KO6Pd3 in Cmcm, no. 63 was studied in DFT (PBEsol), where its E_form equals -0.69 eV/atom. Within r²SCAN+rVV10, AgAuSe in Pnma is found to have a ρ_calc of 9.75 g/cc, a ΔE vs. competing phases of 36 meV/atom and an atomization energy per atom of 3.30 eV/atom. CoO3Rb2 in C2/m, no. 12 was studied in r2SCAN meta-GGA, where its maximum local magnetic moment equals 2.75 Bohr magnetons, its J_s equals 0.00 T and its energy of the lowest non-ferromagnetic order relative to the ferromagnetic state equals -375.2 meV per magnetic atom. Within DFT (PBE), Au2Cd2U in I4/mmm, no. 139 is found to have a net spin moment of 0.00 μB/atom. F8Sc2Sn in Cmc2_1, no. 36 was studied in HSE06 hybrid DFT, where its calculated band gap equals 4.20 eV. Within r2SCAN meta-GGA, CuZr3S6 in Cm is found to have a ρ_calc of 4.25 g/cc, an atomization energy per atom of 5.45 eV/atom and a DOS at the Fermi level of 0.354 per eV per atom. Mn3Ge2As in Cmcm was studied in r2SCAN meta-GGA, where its energy of the lowest non-ferromagnetic order relative to the ferromagnetic state equals 95 meV per magnetic atom. B6Ni2O11 in P3_121, no. 152 was studied in r²SCAN+U, where its E_form equals -2.34 eV/atom.